Simulation summary

DD-r2SCAN predicts that a pair made of a vanadium dopant on a silicon site and an arsenic dopant on a silicon site in 4H-SiC (at the h site of Si and the k site of Si, spin moment 1 μB in charge state +1 and 2 μB in charge state 0) (remark: such values missed their lab check) has a vertical emission energy for radiative electron capture at charge state +1 of 1.52 eV, a vertical photoionization energy for electron emission from charge state 0 of 2.27 eV, a vertical luminescence energy for valence-band hole capture, initial defect charge 0 of 1.23 eV and an E_abs for hole photoemission to the valence band from q = +1 (vertical) of 1.98 eV.
r2SCAN gives C on Si's site next to a vacancy of O in alpha-quartz SiO2 (P3221) (net spin 0 μB at charge +2 and 1 μB at charge +1, in a metastable form at charge +1) (remark: one charge is never the lowest (negative U); an unsure charge correction; such energies were too low in their lab check) a vertical emission energy for radiative electron capture at charge state +2 of 1.17 eV, a vertical photoionization energy for electron emission from charge state +1 of 5.72 eV, a vertical luminescence energy for valence-band hole capture, initial defect charge +1 of 0.89 eV and an E_abs for hole photoemission to the valence band from q = +2 (vertical) of 5.44 eV.
r2SCAN gives a strontium dopant on a hafnium site in HfZrO4 (Pc) (net spin moment: 1 μB for charge -1, 0 μB for charge -2) (remark: one charge is never the lowest (negative U); such energies were too low in their lab check) a vertical emission energy for radiative electron capture at charge state -1 of 2.70 eV.
DD-r2SCAN gives B on Ga's site next to Fe on Ga's site in wurtzite GaN (P63mc) (net spin 4 μB at charge +1 and 5 μB at charge 0) (remark: may be a broken-symmetry spin state; such values missed their lab check) a vertical emission energy for radiative electron capture at charge state +1 of 2.03 eV and an E_abs for hole photoemission to the valence band from q = +1 (vertical) of 1.67 eV.
HSE06 gives a pair made of a tin dopant on a hafnium site and a carbon dopant on an oxygen site in monoclinic HfO2 (P21/c) (3-fold Hf-coordinated O site, mean distance 2.08 Å, total magnetic moment 0 μB for q = +2 and 1 μB for q = +1, metastable configuration for q = +1) (remark: it has rearranged away from the named sites; one charge is never the lowest (negative U); the host also self-traps holes; such energies were too low in their lab check) a vertical luminescence energy for valence-band hole capture, initial defect charge +1 of 3.49 eV and an E_abs for hole photoemission to the valence band from q = +2 (vertical) of 5.61 eV.
HISS gives nitrogen on the boron site in BN (F-43m) (overall spin moment 1 μB when the defect charge is -1, 0 μB when it is -2, metastable arrangement when it is -1) (remark: such values missed their lab check) a vertical emission energy for radiative electron capture at charge state -1 of 0.58 eV, a vertical photoionization energy for electron emission from charge state -2 of 2.40 eV, a vertical luminescence energy for valence-band hole capture, initial defect charge -2 of 4.26 eV and an E_abs for hole photoemission to the valence band from q = -1 (vertical) of 6.07 eV.
HISS gives Zn on Y's site in cubic Y2O3 (Ia-3) (on the Y site with 6 O neighbours at a mean 2.28 Å, net spin 3 μB at charge +2 and 2 μB at charge +1, in a metastable form at charge +2) (remark: the same atoms are lower as another defect; such values missed their lab check) a vertical emission energy for radiative electron capture at charge state +2 of 4.46 eV.
DD-r2SCAN gives a bromine dopant on an oxygen site in β-Ga2O3 (oxygen site having 3 gallium neighbours, mean distance 1.91 Å, excess of spin-up over spin-down worth 1 μB at charge +2 and 0 μB at charge +1) (remark: one charge is never the lowest (negative U); such values missed their lab check) a vertical emission energy for radiative electron capture at charge state +2 of 3.16 eV.
HSE06 predicts that a cobalt dopant on a titanium site in anatase (TiO2) (overall spin moment 3 μB when the defect charge is +2, 2 μB when it is +1, metastable arrangement when it is +1) (remark: the same atoms are lower as another defect; the spin is unsure; such energies were too low in their lab check) has a vertical emission energy for radiative electron capture at charge state +2 of 2.00 eV and a vertical photoionization energy for electron emission from charge state +1 of 3.54 eV.
HSE06 predicts that a pair made of interstitial hydrogen and a beryllium dopant on an aluminum site in 2H-AlN (net spin moment: 1 μB for charge -1, 0 μB for charge -2) (remark: one charge is never the lowest (negative U); the pair isn't bound at some charges; such energies were too low in their lab check) has a vertical emission energy for radiative electron capture at charge state -1 of 1.06 eV, a vertical photoionization energy for electron emission from charge state -2 of 3.90 eV, a vertical luminescence energy for valence-band hole capture, initial defect charge -2 of 1.69 eV and an E_abs for hole photoemission to the valence band from q = -1 (vertical) of 4.53 eV.
DD-r2SCAN predicts that interstitial Si in diamond cubic Si (Fd-3m) (net spin 1 μB at charge +1 and 0 μB at charge 0, in a metastable form at charge +1) (remark: one charge is never the lowest (negative U); such values missed their lab check) has a vertical emission energy for radiative electron capture at charge state +1 of 0.32 eV, a vertical photoionization energy for electron emission from charge state 0 of 1.10 eV and an E_abs for hole photoemission to the valence band from q = +1 (vertical) of 0.83 eV.
r2SCAN gives Al on Zn's site next to a vacancy of In in InGaZnO4 (P2/m) (with its cations ordered, on the In site with 6 O neighbours at a mean 2.19 Å, net spin 1 μB at charge -1 and 0 μB at charge -2) (remark: such energies were too low in their lab check) a vertical emission energy for radiative electron capture at charge state -1 of 0.77 eV and an E_abs for hole photoemission to the valence band from q = -1 (vertical) of 1.03 eV.
HISS gives interstitial Pt in alpha-Al2O3 (R-3c) (net spin 0 μB at charge +2 and 1 μB at charge +1) (remark: such values missed their lab check) a vertical emission energy for radiative electron capture at charge state +2 of 2.82 eV, a vertical photoionization energy for electron emission from charge state +1 of 6.99 eV, a vertical luminescence energy for valence-band hole capture, initial defect charge +1 of 2.45 eV and an E_abs for hole photoemission to the valence band from q = +2 (vertical) of 6.62 eV.
r2SCAN gives an arsenic dopant on an oxygen site in monoclinic ZrO2 (3-fold Zr-coordinated O site, mean distance 2.09 Å, total magnetic moment 1 μB for q = +6 and 0 μB for q = +5, metastable configuration for q = +6) (remark: it has rearranged away from the named sites; one charge is never the lowest (negative U); an unsure charge correction; one charge would lose its carrier to a band; such energies were too low in their lab check) a vertical emission energy for radiative electron capture at charge state +6 of 3.66 eV.
HISS gives a scandium dopant on a lanthanum site in hexagonal La2O3 (net spin moment: 1 μB for charge +1, 0 μB for charge 0) (remark: such values missed their lab check) a vertical emission energy for radiative electron capture at charge state +1 of 3.58 eV and a vertical photoionization energy for electron emission from charge state 0 of 5.88 eV.
r2SCAN gives W on C's site in C (Fd-3m) (net spin 2 μB at charge 0 and 1 μB at charge -1) (remark: such energies were too low in their lab check) a vertical emission energy for radiative electron capture at charge state 0 of 0.59 eV, a vertical photoionization energy for electron emission from charge state -1 of 0.65 eV, a vertical luminescence energy for valence-band hole capture, initial defect charge -1 of 3.71 eV and an E_abs for hole photoemission to the valence band from q = 0 (vertical) of 3.76 eV.
DD-r2SCAN predicts that a pair made of interstitial hydrogen and a carbon dopant on an oxygen site in bixbyite In2O3 (Ia-3) (net spin moment: 1 μB for charge +2, 0 μB for charge +1) (remark: it has rearranged away from the named sites; one charge is never the lowest (negative U); a lower electronic state was found; the host also self-traps holes; such values missed their lab check) has a vertical luminescence energy for valence-band hole capture, initial defect charge +1 of 1.62 eV.
DD-r2SCAN gives a rhodium dopant on a gallium site in cubic GaP (net spin moment: 1 μB for charge +1, 0 μB for charge 0) (remark: the spin is unsure; a lower electronic state was found; such values missed their lab check) a vertical emission energy for radiative electron capture at charge state +1 of 1.50 eV, a vertical photoionization energy for electron emission from charge state 0 of 2.02 eV, a vertical luminescence energy for valence-band hole capture, initial defect charge 0 of 0.33 eV and an E_abs for hole photoemission to the valence band from q = +1 (vertical) of 0.86 eV.
HSE06 predicts that a fluorine dopant on an oxygen site in zircon (ZrSiO4) (overall spin moment 1 μB when the defect charge is 0, 0 μB when it is -1, metastable arrangement when it is 0) (remark: one charge is never the lowest (negative U); such energies were too low in their lab check) has a vertical emission energy for radiative electron capture at charge state 0 of 0.12 eV, a vertical photoionization energy for electron emission from charge state -1 of 3.61 eV, a vertical luminescence energy for valence-band hole capture, initial defect charge -1 of 2.85 eV and an E_abs for hole photoemission to the valence band from q = 0 (vertical) of 6.34 eV.
HISS predicts that Cu on Si's site in zinc-blende SiGe (F-43m) (an ordered alloy, net spin 0 μB at charge -1 and 1 μB at charge -2) (remark: the spin is unsure; such values missed their lab check) has a vertical emission energy for radiative electron capture at charge state -1 of 0.43 eV, a vertical photoionization energy for electron emission from charge state -2 of 0.63 eV, a vertical luminescence energy for valence-band hole capture, initial defect charge -2 of 0.72 eV and an E_abs for hole photoemission to the valence band from q = -1 (vertical) of 0.92 eV.